At the DFT-r2SCAN level, PbCdTe$_2$ (#160) shows a cell volume per atom of 41.0 Å3/atom.
According to DFT-HSE06, Ti$_2$CdI$_4$ (#12) (ε$_{biax}$ = +0.8% in the (001) plane) has a calculated energy gap of 0.30 eV.
According to BEEF-vdW, TiMo$_2$VTe$_8$ (#25) has a calculated energy gap of 0.00 eV.
At the DFT-HSE06 level, NiZnC$_6$N$_6$ (#225) shows a calculated minimum direct band gap of 5.226 eV.
According to BEEF-vdW, SrAuPb$_2$Ge (#107) has a cell volume per atom of 29.9 Å3/atom.
At the rVV10 level, TiZrSe2Te2 (C2/m) (on the lattice of HfZrSe2Te2) shows a mean nearest-neighbour distance of 2.720 angstrom and an average distance from the Ti site to its 6 nearest neighbors of 2.773 angstrom.
At the DFT (LDA) level, C$_{51}$H$_{33}$Cl$_3$O$_4$S$_4$ (#1) (at 2 GPa) shows a CBM effective mass of 4.93 m0.
At the DFT-r2SCAN level, PbMn$_2$Cl$_6$ (#162) (ε_[0001] = +1%, uniaxial) (remark: doubtful) shows a CBM effective mass of 1.19 m0.